Simulation summary

| Compound | Functional | Remark | Hopping rate per path for step descent at 25 °C [s⁻¹] | Hopping rate per path for step descent at 100 °C [s⁻¹] | Hopping rate per path for step descent at 250 °C [s⁻¹] | Hopping rate per path for step descent at 400 °C [s⁻¹] |
|---|---|---|---|---|---|---|
| a single Bi adatom at a B step (with a triangular microfacet) of Rh(111) | transition-state theory on PBEsol | the same calculation in r2SCAN+rVV10 missed its lab check on barriers | 3.5 | 740 | 320000 | 9.4e+06 |